First-principles data

| crystal | symmetry | case | method | remark | result | measured |
|---|---|---|---|---|---|---|
| CoRhNi | P3m1, #156 | - | PBEsol | doubtful | net moment 0.0 μB/atom | - |
| Ca3PSb | Pmm2, #25 | (010) plane strained biaxially by -2.25%, remaining dimensions unchanged | r2SCAN+D3(BJ) | - | energy relative to the unstrained cell 8.345 meV/atom; mean in-plane stress, positive in tension -1.649 GPa | - |
| kappa-AlFe3C | Pm-3m, #221 | - | WC | - | net moment 0.6 μB/atom | - |
| ordered W0.5Mo0.5Se0.25S1.75 | Cm, #8 | (100) in-plane biaxial strain of +2% | PBE+D3(BJ) | - | energy relative to the unstrained cell 11.48 meV/atom; mean in-plane stress, positive in tension 5.263 GPa | - |
| ordered Si0.5Ge0.5 | Pmma, #51 | (100) in-plane biaxial strain of -2.4% | PBE | - | longest distance from Ge to its first shell of neighbours 2.452 Å; strain normal to the (100) plane 1.221 % | - |
| NbTiSr2O6 | P4/mmm, #123 | uniaxially strained by -2.4% along [001] | PET-MAD-S 1.6 (machine-learned potential) | - | energy relative to the unstrained cell 7.447 meV/atom; uniaxial stress, positive in tension -8.161 GPa | - |
| ordered MoS0.5Se1.5 | Pmn2_1, #31 | (001) plane strained biaxially by -2.4%, remaining dimensions unchanged | rev-vdW-DF2 | - | hole mass (harmonic mean over directions) 1.117 m_e; energy relative to the unstrained cell 17.87 meV/atom; mean in-plane stress, positive in tension -6.106 GPa | - |
| FeNaO2 | C2/m, #12 | (100) plane strained biaxially by +2.4%, remaining dimensions unchanged | PBE | - | largest spin moment on one atom 3.843 μB; energy relative to the unstrained cell 8.323 meV/atom; mean in-plane stress, positive in tension 5.496 GPa | unstrained FeNaO2 (β, Pna21): ordered moment = 4.2 μB (for Fe, 290 K) |